a-InGaZnO4 (6.9 OH/nm²), reaction OH* + EtOH → OEt* + H2O (surface group's replacement), in-plane supercell area of 1.16 nm² by r2SCAN+rVV10 (remark: not checked against measurements; one patch of a glass that a learned potential made) -> adsorption energy prior to reaction (negative values indicate binding) -1.18 eV, net energy change from isolated reactants to isolated products 0.01 eV, reaction energy ΔE at the best site sampled, with reactants and products at infinite separation -0.17 eV, reaction energy from isolated reactants to adsorbed products (before desorption) -0.85 eV, ΔE for desorption of the volatile product 0.86 eV